Calculated properties

r2SCAN+rVV10 run on a single Co adatom on Cu(111) with Au in a quarter of its top layer (remark: the added element's arrangement is assumed) finished: dTS(ad–Cu), shortest, lowest-barrier hop = 2.28 Å, height h at the TS of the most favorable hop, above the top atom of the clean surface = 1.75 Å, atoms-in-molecules (AIM) charge at the saddle point of the minimum-barrier hop = 0.33 e, Hirshfeld spin moment (absolute value) of the diffusing adatom at the top of the lowest hopping barrier = 2.13 Bohr magnetons